First-principles data

Task: estimate the DFT (PBE) result for a two-dimensional structure of AuAlSe2 (ε_biax = +3% in plane) (remark: without LO-TO splitting).
Answer: highest zone-center phonon frequency 376 cm⁻¹

Q: What does HSE06@PBE give for trigonal MgCd2ZnTe4 (P3m1)?
A: The calculated smallest direct gap is 1.834 eV.

Q: What does SevenNet-0 (machine-learned potential) give for tetragonal Hf2Ta5C7 (I4/mmm) (under uniaxial strain of +1% in the [110] direction)?
A: The volume is 11.6 Å³ per atom.

Task: estimate the GFN1-xTB (tight binding) result for W3MoSe8 (Imm2) (+1.6% biaxial strain in the (010) plane, other dimensions held).
Answer: calculated band gap 1.16 eV